DFT results

Compound & Symmetry & System & Theory & Remark & Result \\
\hline
Nb2Ru & - & (001) film, about 10 Å thick, with V for the outermost Nb & PBEsol+SOC & - & density of states within about 0.2 eV of the Fermi energy 1.175 states/eV per atom; largest local spin magnetic moment μ_spin 1.837 μ_B; maximum absolute m_orb over all atomic sites 0.014 μ_B \\
Ru4RhNi & P3m1 & (11-20) surface, 5.3 Å film & r2SCAN & doubtful: the cells may be in different spin or electronic states, so their differences needn't come from the stated change & density of states within about 0.2 eV of the Fermi energy 1.189 states/eV per atom \\
LaPtGeSi & P21/m & Al substituting for Ge, 1 in 8 & r2SCAN & - & density of states within about 0.4 eV of the Fermi energy 0.353 states/eV per atom \\
triclinic Pd2Cu13 & P-1, #2 & Vac_{Cu}⁰ defect (site 2 of 7), supercell size: 30 atoms & r2SCAN & - & density of states within about 0.4 eV of the Fermi energy 0.304 states/eV per atom \\
Ta5W4Cu & P4/mmm & (110) surface, 6.8 Å film & r2SCAN+SOC & - & electron work function 4.87 eV \\
cubic CsRbNbVN4 & F-43m, #216 & - & PET-OMAD-S (machine-learned potential) & - & isotropic Poisson ratio (VRH) 0.368; v_L (polycrystal) 5.703 km s⁻¹; transverse elastic wave velocity in the polycrystal 2.609 km s⁻¹; θ_D from elastic constants 325.0 K \\
ordered Ga0.5Al0.5N & - & (010)-oriented film, approx. thickness 8 Å, In instead of the outermost Ga & r2SCAN & - & electron affinity χ 2.07 eV \\
tetragonal MgAg2Sn & P4/mmm, #123 & C_{i}⁰ defect, supercell size: 32 atoms & HSE12s & - & density of states within about 0.4 eV of the Fermi energy 0.273 states/eV per atom \\
tetragonal ordered Sn0.5Ge0.25Si0.25 & I-42d, #122 & (110) slab, 4.3 Å film with H-terminated surfaces & PBEsol & - & valence band maximum below the vacuum level 4.91 eV \\
orthorhombic CuAgCr2Sn2Se8 & Imm2, #44 & - & PBEsol & doubtful: it includes the strain energy of another functional's geometry & heat of formation -0.36 eV atom⁻¹ \\
monoclinic KBr2 & C2/m, #12 & - & PBEsol & - & V/N 40.5 Å3/atom \\
ZrPd2Sn & Fm-3m & - & HSE06 & - & computed band gap E_g 0.00 eV \\